Simulation summary

DFT (r2SCAN) gives FrLuSe₂ (P6₃/mmc, #194) a static dielectric constant of 12.0.